SiO2 (amorphous, Si-CH3 surface density 4.1/nm²), reaction MoCl5 → MoCl4* + Cl* (opening one of the surface's Si-O bonds), 10 Pa gas pressure, 1.45 nm² cell
functional: transition-state theory on HSE06-D3(BJ)//r²SCAN+rVV10
remark: r2SCAN+rVV10 missed its lab check on sticking probabilities; may include the release of crowding strain; one patch of a glass that a learned potential made; the product can fall back, so it assumes a further step that takes 1 s; the slab may have a lower form; with estimated vibrations
log10 of the net rate per site in s⁻¹ at 150 °C, ignoring competing reactions: -25.2
log10 of the net rate per site in s⁻¹ at 250 °C, ignoring competing reactions: -22.8
log10 of the net rate per site in s⁻¹ at 350 °C, ignoring competing reactions: -21.2
log10 of the net rate per site in s⁻¹ at 450 °C, ignoring competing reactions: -20.0